{"compound": "hexagonal intermetallic Co6PdPt", "space_group": "#187", "system": "(20-21) surface plane", "method": "r2SCAN meta-GGA", "surface energy [J/m2]": 2.27}
{"compound": "tetragonal cesium manganese selenide (CsMnSe2)", "space_group": "#119", "method": "r2SCAN meta-GGA", "density [g/cm³]": 4.69, "energy above competing phases [meV/atom]": 157, "cohesive energy [eV/atom]": 3.22, "states at Fermi level [per eV per atom]": 0.52}
{"compound": "tetragonal copper fluoride (CuF2)", "space_group": "#91", "method": "r2SCAN+rVV10", "net magnetic moment [μB/atom]": 0.00}
{"compound": "monoclinic BaAg2Te2O8", "space_group": "#5", "system": "(010) surface plane", "method": "r2SCAN meta-GGA", "surface energy [J/m2]": 0.40}
{"compound": "monoclinic V3Si4O10F2", "space_group": "#12", "method": "r2SCAN+rVV10", "largest atomic moment [μB]": 2.17, "magnetisation [T]": 0.00, "lead of parallel spins over the best other order [meV per magnetic atom]": -173}
{"compound": "orthorhombic barium titanium rhenium oxide (Ba5Ti2Re2O13)", "space_group": "#63", "method": "r2SCAN meta-GGA", "volume [Å³/atom]": 13.8}
{"compound": "rhombohedral copper manganese chromium oxide (CuMn3CrO8)", "space_group": "#160", "method": "r2SCAN+U", "volume [Å³/atom]": 10.7}
{"compound": "Sr2RuIO6", "space_group": "P-1", "method": "r2SCAN meta-GGA", "density [g/cm³]": 5.35, "energy above competing phases [meV/atom]": 42, "cohesive energy [eV/atom]": 4.66, "states at Fermi level [per eV per atom]": 0.10}
{"compound": "cubic copper technetium oxide (Cu3TcO4)", "space_group": "#215", "method": "r2SCAN+U", "largest atomic moment [μB]": 0.89, "magnetisation [T]": 0.00, "lead of parallel spins over the best other order [meV per magnetic atom]": -17.3}
{"compound": "orthorhombic titanium cobalt zinc antimonide (TiCoZnSb2)", "space_group": "#31", "method": "r2SCAN+rVV10", "formation energy [eV/atom]": -0.35}
{"compound": "monoclinic HfP2Se6", "space_group": "#5", "method": "r2SCAN+rVV10", "density [g/cm³]": 4.84, "cohesive energy [eV/atom]": 3.92}
{"compound": "monoclinic sodium vanadium oxide (NaV4O8)", "space_group": "#8", "method": "r2SCAN+U", "density [g/cm³]": 4.07, "energy above competing phases [meV/atom]": 47}